- InGaZnO$_4$ in the amorphous state, Ga atom (bonded to 4 O; 3.79 Å from the defect) at an O vacancy holding two H (charge 0; as two H on metals; the missing O was bonded to 1 In, 1 Ga and 1 Zn; nearest metals Ga at 1.9 Å, Zn at 2.3 Å, In at 2.5 Å, Ga at 2.8 Å and Ga at 3.1 Å): DFT (r2SCAN) (remark: not checked against measurements; a learned potential made the glass; includes a lasting rearrangement of the glass; with the core hole its sign may differ) initial-state Ga 1s binding-energy shift (relative to its element's mean in the defect-free film) -0.05 eV, initial-state Ga 1s binding-energy shift (relative to the same atom without the defect) -0.11 eV